Task: estimate the LAK result for Pb₃HfTi₂O₉ (space group P4mm, no. 99).
Answer: E_f -2.76 eV atom⁻¹

Q: What does PBEsol give for HfZrW₂Mo₂ (space group Imm2, no. 44) (biaxial ε_∥ = +2.25%, (001) plane)?
A: The lattice constant a is 5.424 Å, the b-axis length is 5.475 Å, the unit-cell parameter c is 7.353 Å, the density is 12.61 g/cm^3, the average nearest-neighbor distance ⟨d_NN⟩ is 2.799 Å and the minimum distance from Zr to its nearest neighbors is 3.072 Å.

Task: estimate the r2SCAN+D3(BJ) result for MgPb (space group P4/mmm, no. 123) (remark: doubtful: it relaxed to a cell whose proportions differ from the given one's by over 8%).
Answer: theoretical E_gap 0.00 eV

Task: estimate the r2SCAN result for GeSi₅ (space group P3m1, no. 156).
Answer: elastic stiffness constant C33 201.4 GPa, elastic stiffness constant C44 61.25 GPa, Poisson's ratio ν_H in the Hill approximation 0.210, theoretical Vickers hardness (H_v, empirical model) 10.20 GPa, longitudinal sound velocity v_l (polycrystalline) 8.003 km/s and transverse wave speed c_T in a polycrystalline solid 4.850 km/s

Task: estimate the WC result for FeNi7 (space group Fm-3m).
Answer: magnetization M 0.89 Bohr magnetons per atom

Task: estimate the LDA result for Ge₃Si (space group R3m, no. 160) (biaxial ε_∥ = -0.75%, (0001) plane) (remark: without LO-TO splitting).
Answer: highest Γ-point phonon frequency 408 1/cm

Q: What does LDA give for Lu₂GaScO₆ (space group P6̄m2, no. 187) (applied [112̄0]–[11̄00] shear of +3%)?
A: The theoretical E_gap is 2.82 eV.

Task: estimate the PBEsol result for BaPbHf₂O₆ (space group P4/mmm, no. 123) (remark: doubtful).
Answer: conduction-band effective mass 0.84 m_0